DFT results

mBJ predicts that GaAlTe₂ (Cm, No. 8) has a harmonic mean of the directional hole effective masses of 0.410 m₀.